Compound & Space group & Functional & Result \\
\hline
Al$_3$PtHf$_3$Si$_2$ & P$\bar{6}$2m & SCAN+rVV10 & volume 16.3 Å³/atom \\
Zr$_3$LaN$_4$ & Pm$\bar{3}$m & DFT (r2SCAN) & formation energy -1.59 eV/atom \\